DFT results

hydroxylated ZrO2 (monoclinic) (001), 7.5 bridging OH/nm^2, reaction O-Hf(NEtMe)3* + H2O → O-Hf(NEtMe)2(OH)* + HNEtMe (co-reactant's ligand exchange; following O-H* + Hf(NEtMe)4 → O-Hf(NEtMe)3* + HNEtMe; the grafted Hf is bonded to two O and one OH of the surface), 1.07 nm² cell / RPBE//r2SCAN+rVV10 (remark: r2SCAN+rVV10 missed its lab check on barriers; a higher saddle may lie on the way; the barrier may be largely the molecule's release from another site) / activation barrier relative to the adsorbed state: 0.72 eV / TS energy vs. separated reactants: 0.48 eV / Ea,rev (from adsorbed products): 1.13 eV
polar Pca2₁ Hf0.5Zr0.5O2 with cation-site fractions of 6.25% Lu and 6.25% Ta, stress-free, one quasi-random Hf14Zr14Lu2Ta2O64 cell, single domain, axis 1 the long one and 3 along the polarization as counted from fluorite / LDA (remark: not checked against measurements) / C44: 90 GPa / C55: 96 GPa / C66: 136 GPa
gas-phase reaction [InH2Et]2 → 2 InH2Et / a collision-limit estimate on ωB97M-V//PBE0-D3(BJ) (remark: not checked against measurements) / log10 of an upper bound on the high-pressure rate constant in s⁻¹ at 200 °C: 8.7 / log10 of an upper bound on the high-pressure rate constant in s⁻¹ at 300 °C: 10.7 / log10 of an upper bound on the high-pressure rate constant in s⁻¹ at 400 °C: 12.0
amorphous indium gallium zinc oxide with an atomic ratio of In:Ga:Zn = 1:3:2, Ga atom (bonded to 4 O; 3.26 Å from the defect) at interstitial H (charge +1; as a hydroxyl; nearest metals Ga at 2.5 Å, In at 2.6 Å, Zn at 2.7 Å, Ga at 2.9 Å and Ga at 3.3 Å) / r2SCAN (remark: not checked against measurements; a learned potential made the glass; without the cell's charged background, about 0.2 eV higher per unit of positive charge; with the core hole its sign may differ) / Ga 1s binding energy shift in the initial-state approximation, relative to the Ga mean in the pristine film: -0.15 eV / initial-state ΔBE(Ga 1s) vs. the same atom without the defect: 0.10 eV
amorphous InGaZnO4 generated with a cooling rate of 3 K/ps, O atom (bonded to 3 In and 1 Zn; 3.34 Å from the defect) at interstitial H (charge -1; as a hydroxyl; nearest metals Ga at 2.4 Å, Ga at 2.4 Å, In at 2.6 Å, In at 2.7 Å and In at 2.9 Å) / HSE06 on r2SCAN geometries (remark: such values missed their lab check; a learned potential made the glass; metals trap two of the electrons, and in HSE06 such forms are almost never as stable as charge +1) / C_Q(¹⁷O): 3.12 MHz
amorphous indium gallium zinc oxide with an atomic ratio of In:Ga:Zn = 1:3:6, In atom (neighbours O at 2.01, 2.12, 2.17, 2.40 and 2.51 Å; nearest metal Zn at 3.13 Å; 2.28 Å from the defect) at an O vacancy (charge +2; the missing O was bonded to 1 In and 2 Zn; nearest metals In at 2.3 Å, Zn at 2.6 Å, Zn at 2.9 Å, Zn at 2.9 Å and Zn at 3.1 Å) / LAK on r2SCAN geometries (remark: such values missed their lab check, which had only other elements; a learned potential made the glass; the sign means little, as η is near 1) / ¹¹⁵In NQCC (C_Q): 277 MHz / quadrupolar asymmetry: 0.92
clean Mo(110) surface, reaction Mo(NtBu)2(NMe2)2 → Mo(NtBu)2(NMe2)* + NMe2* (Mo(NtBu)2(NMe2)2 = bis(tert-butylimido)bis(dimethylamido)molybdenum) at a full inhibitor layer of 3-hexyne (bound by hexyne → C6H9* + ½ H2; 3.3 per nm²), less one molecule per cell,, 1.54 nm² cell, gas at 10 Pa / transition-state theory on rev-vdW-DF2//r2SCAN+rVV10 (remark: not checked against measurements; a product has no bond to the surface, and might desorb; from a constrained structure, not a true saddle; with estimated vibrations) / log10 kr (reverse reaction, kr in s⁻¹) at 250 °C: -8.6
amorphous SiOCN with 11 at.% H (Si40O40N18C10H14 model), one Cl2 molecule, at one cell's lowest site, centred 2.32 Å from the nearest atom of the undisturbed glass, closest contact Cl to H 2.40 Å / rev-vdW-DF2 on r2SCAN+rVV10 geometries (remark: not checked against measurements; the glass is a bond-switching model; for the intact gas, which may also react with the glass) / incorporation energy E_inc (free-gas reference, negative means bound): -0.40 eV
clean m-HfO2(-111), C atom (bonded to 2 H and C, and to Hf of the surface; one of 2 alike) of intact adsorbed C2H4, coverage 0.76 per nm² / PBEsol ΔSCF on r2SCAN+rVV10 geometries (remark: not checked against measurements) / BE(C 1s) − BE(C 1s, C bonded to 2 H and C in C2H4 gas): -0.83 eV
a Ga dangling bond (backed by three N) near the interface of Si3N4 on the polar faces of GaN, 0.6 Å into the GaN from interface 1, the Ga face, (0001), of GaN against Si3N4, total charge 0, reaction: among the atoms of Ga-H + HF, a step that breaks Ga-H, Ga-F, Si-F and N-H and forms Ga-F and H-H / r2SCAN (remark: one path at one site in one model; a more direct path may be much lower; not checked against measurements) / transition-state energy relative to the isolated neutral passivated site and gas-phase HF: 0.74 eV
gas-phase dissociation SiH3(nPr) → SiH3 + nPr / B2GP-PLYP-D3(BJ)//ωB97X-D3(BJ) (remark: not checked against measurements) / 0 K bond dissociation energy: 3.53 eV
individual Cr atom on a substrate-free, vacancy-free h-BN single layer / RPBE on r2SCAN+rVV10 geometries (remark: not checked against measurements; assumes that the spin changes freely) / energy barrier for passing through the monolayer from the landing site: 5.64 eV
clean Si(111)-2×2 with adatoms, band of the antisymmetric Ge-H stretch of GeH3 bonded to Si (2 modes per cell) at the reacting site after the step GeH4(g) → GeH3* + H* (at an adatom and the nearest rest atom (bare Si and bare Si)), 1.5 nm² cell / PBEsol (remark: the product may have lower forms) / harmonic band position averaged over modes with intensities as weights: 2084 cm^-1
AlH(CH3)Br(ads) → Al(CH3)Br(ads) + H(ads) on Al-terminated Al3Ti(110) / optB88-vdW//rev-vdW-DF2 (remark: this method puts whole depositions too far uphill) / reaction energy relative to isolated adsorbed species, without coadsorbate interactions: 0.04 eV
amorphous indium gallium zinc oxide with an atomic ratio of In:Ga:Zn = 2:2:1, O atom (bonded to 3 Ga; 2.38 Å from the defect) at interstitial H (charge +1; as a hydroxyl; nearest metals Ga at 2.3 Å, Zn at 2.6 Å, Ga at 2.9 Å, In at 3.1 Å and Ga at 3.2 Å) / LAK on r2SCAN geometries (remark: such values missed their lab check; a learned potential made the glass; includes a lasting rearrangement of the glass) / C_Q(¹⁷O): 4.21 MHz
cubic indium oxide, vacancy–H complex (V(In)–H(i)), charge -1, spin 1/2, on the In site with 6 O at a mean 2.19 Å, about C1 symmetry, nucleus: In with 6 O at 2.13 to 2.26 Å, 4.77 Å from the atom with the most spin / r2SCAN on HSE06 geometries (remark: this charge is never the stable one; the isotropic part lacks core polarization) / A_iso(¹¹⁵In): -41.4 MHz / ¹¹⁵In dipolar hyperfine coupling T (A∥ = A_iso + 2T): 2.01 MHz
the gas-phase dissociative ionization e⁻ + Ir(MeCp)(cod) → Ir(cod)⁺ + MeCp + 2 e⁻, cod: 1,5-cyclooctadiene / PBE0-D3(BJ)//ωB97X-D3(BJ) (remark: not checked against measurements) / thermodynamic threshold (T = 0 K): 10.70 eV
(Zr_MoV_S) pair in suspended monolayer 2H-MoS2 / HSE06 (remark: such sites, shapes and spins missed their lab check) / atomic charge of Zr by Bader partitioning, total charge -1: 1.85 e / net magnetic moment from spin at q = -2: 0.0 μ_B / shortest Zr–S interatomic distance at charge -2: 2.50 Å / atomic charge of Zr by Bader partitioning, total charge -2: 1.83 e
reaction Ru(acac)(CO)* → Ru(acac)* + CO* on Al-terminated RuAl(100), acac: acetylacetonate / rev-vdW-DF2 (remark: the saddle has no imaginary mode on a rigid slab; the barrier may be too low, as DFT didn't follow the whole path) / breaking Ru-C bond distance at the TS: 3.38 Å / Bader charge on the adsorbate in the transition state (net): -4.34 e / ZPE correction to Ea,fwd: -0.05 eV
tetragonal (P42/nmc) Hf0.5Zr0.5O2 with Si on 6.25% of the cation sites, clamped to the polar phase's (111) plane at -2% biaxial strain, in its own lowest orientation, one quasi-random Hf15Zr15Si2O64 cell / HSE06 on r2SCAN+rVV10 geometries (remark: not checked against measurements; the tetragonal cell is distorted, and is tetragonal only on average) / calculated E_gap (counting any defect levels): 5.84 eV
clean Cu(111) surface, reaction RuCp2 → Ru(C5H5)* + C5H5* (RuCp2 = bis(cyclopentadienyl)ruthenium), 0.88 nm² cell / RPBE//r2SCAN+rVV10 (remark: not checked against measurements) / reaction energy to the adsorbed products, relative to the separated reactants: 1.84 eV
F-43m 3C-SiC with In impurities filling 6.25% of the Si sites (N_In = 3.0×10²¹ cm⁻³), periodic array of neutral dopants, at the undoped r2SCAN lattice, no spin-orbit coupling / r2SCAN (remark: not checked against measurements) / dopant scattering strength for holes 0.17 eV from the band edge at scattering vector 1.02 Å⁻¹, as rms matrix element times cell volume: 76 eV Å³
amorphous SiO2 with 4.1 OH/nm², reaction benzaldehyde → C7H6O* (in which the surface's O-Si bond parts), 1.45 nm² cell, gas at 10 Pa / transition-state theory on optB88-vdW//r2SCAN+rVV10 (remark: r2SCAN+rVV10 missed its lab check on sticking probabilities; one patch of a glass that a learned potential made; the slab has a lower form) / lg(r_net / s⁻¹) per site, competing pathways excluded, T = 150 °C: -12.8 / lg(r_net / s⁻¹) per site, competing pathways excluded, T = 250 °C: -8.6 / lg(r_net / s⁻¹) per site, competing pathways excluded, T = 350 °C: -7.4 / lg(r_net / s⁻¹) per site, competing pathways excluded, T = 450 °C: -6.9
transfer of one hydrogen atom from adsorbed AlH(N(CH3)3) to the Al/Sc-terminated Al3Sc(111) surface (leaving adsorbed Al(N(CH3)3)) / optB88-vdW//rev-vdW-DF2 (remark: this method puts whole depositions too far uphill) / reaction energy relative to isolated adsorbed species, without coadsorbate interactions: -0.26 eV